First-principles data

According to PET-MAD-S 1.6 (machine-learned potential), NbGe2 (P6422) has a lowest zone-center optical phonon frequency (negative if imaginary) of 121.7 cm-1.

At the LDA level, Al<sub>3</sub>AsP<sub>2</sub> (Cc, no. 9) shows a mixing energy relative to AlAs and AlP in the F-43m structure of 2.894 meV atom⁻¹ and a hole eff. mass (directional harmonic avg.) of 0.310 m_0.

According to r²SCAN, Na substituting for Cu (site 2 of 2) in famatinite-type Cu<sub>3</sub>AsSe<sub>4</sub> (1/15 substitution) has a ΔE<sub>sub</sub> of -0.97 eV.

At the r2SCAN+D3(BJ)-ATM level, a neutral C interstitial in Ta3Ge2 (P4/mbm) (30-atom cell, Ge-rich) shows an E<sub>f</sub> of 0.72 eV.

According to r²SCAN, Ti substituting for Mn in La2MnIr3P4 (P-4m2) (1 in 4) has a lattice parameter along the a axis of 4.225 Å, a lattice constant c of 9.718 Å and a volumetric strain based on volume per atom of 3.371 %.

According to GGA-PBEsol, RbInSe<sub>2</sub> (C2/m, no. 12) has a m<sub>e</sub>* of 0.13 m_0.

According to MS-PBEl, a (11-20) slab of YAgSe<sub>2</sub> (P-3m1, no. 164) (12.1 Å thick film) has a VBM depth below vacuum of 5.27 eV.

At the r²SCAN level, the (100) surface of BaAgSi (Immm) (6.7 Å film) shows an E<sub>vac</sub> − E<sub>F</sub> of 3.21 eV.